| Crystal | Symmetry | Case | Functional | Remark | Result |
|---|---|---|---|---|---|
| ZrNbRu2 | Fm-3m, cubic | - | r2SCAN | - | mean free path of electrons at 300 K 3.703 nm |
| LuInP2O8 | I-4m2, tetragonal | - | HSE06 | doubtful: it includes the strain energy of another functional's geometry | E_mix (ref. LuPO4 and InPO4, both I41/amd) 3.015 meV/atom |
| MgZn4HgSe4Te2 | Cm, monoclinic | - | r2SCAN | - | theoretical density 5.568 g/cc; average nearest-neighbor distance 2.514 Å; a-axis lattice constant 7.287 Å; b-axis lattice constant 12.56 Å; c lattice constant 6.892 Å; conventional unit-cell parameter β 90.15 ° |
| AlB2-type TiB2 | - | under biaxial strain of -1.2% in the (10-10) plane | r2SCAN-L | - | electronic DOS in a window of about ±0.2 eV centered on the Fermi energy 0.134 states/eV per atom; strain energy per atom 5.322 meV/atom; average of the two in-plane principal stresses (tension taken as positive) -8.014 GPa |
| CaCdHf2O6 | Imm2, orthorhombic | - | evGW0@r2SCAN | - | calculated band gap E_g 4.54 eV |
| HgHfPd | P4/nmm, tetragonal | - | rMS-RPBEl | doubtful: it includes the strain energy of another functional's geometry | E_form -0.41 eV atom⁻¹ |
| Mg3Hg2Se5 | R3m | on the lattice of Cd3Hg2Se5 | PET-OMAD-S (machine-learned potential) | without LO-TO splitting | highest Γ-point phonon frequency 282 cm⁻¹ |
| La2SeO | P4/mmm, tetragonal | - | PBEsol | - | aggregate shear-wave velocity V_S 2.662 km s⁻¹; Debye temperature from elastic constants 311.9 K |